| Compound | Symmetry | System | Theory | Remark | Result |
|---|---|---|---|---|---|
| gallium phosphide | #166 | (11-20)-plane biaxial strain: -1% | GGA-PBEsol | - | energy relative to the unstrained structure 2.331 meV per atom; mean in-plane normal stress in the tension-positive convention -1.868 GPa |
| GaGe2SbS5 | - | sheet, on the lattice of ScGe2SbS5 | AM05 | doubtful | E_vac − E_CBM 4.60 eV |
| tetragonal perovskite barium titanate | - | (100)-plane biaxial strain: +0.75% | GGA-PBE | - | energy relative to the unstrained structure 0.884 meV per atom; mean in-plane normal stress in the tension-positive convention 1.446 GPa |
| ZrNbCN | #160 | - | rev-vdW-DF2 | - | N(E) within ~0.2 eV of EF 0.323 states/eV per atom; average Fermi velocity 6.804 10⁵ m/s |
| Ag3NbS4 | #215 | - | GGA-PBEsol | without LO-TO splitting | top zone-centre optical mode 387 cm-1 |
| BaGeSi3O9 | #188 | - | MACE-MPA-0 (machine-learned potential) | - | bulk elastic modulus 120 GPa |
| MnZn | #221 | - | GGA-PBEsol | - | net magnetization 1.39 μ_B/atom |
| Al2PBr | P4/mmm | - | GGA-PBE | - | volume 18.9 Å³ per atom |